Simulation summary

Compound	System	Theory	Remark	Result
amorphous Si36F8O68 representing fluorosilicate glass (SiOF) with 7 at.% F	one triplet O2 molecule, diffusion bottleneck in a single cell, Si8O8 ring, centred 2.46 Å from the closest atom of the pristine glass, closest O···O contact 2.63 Å	r2SCAN on r2SCAN+rVV10 geometries	not checked against measurements; the glass is a bond-switching model; the search can miss sites where the gas takes an electron or reacts; the top is approximate, as no saddle converged	activation energy of permeability (peak of the lowest-barrier path across the glass, gas-phase reference) 0.33 eV; diffusion barrier (highest point on the lowest-barrier path through the glass, relative to the lowest-energy site) 0.43 eV
amorphous In-Ga-Zn-O (In:Ga:Zn = 1:1:4)	O atom (bonded to 1 In and 3 Zn at 1.96 to 2.27 Å), quenched structure 3, no defects	r²SCAN	such values missed their lab check; a learned potential made the glass; the sign means little, as η is near 1	¹⁷O QCC (C_Q) -2.70 MHz; η (EFG) 1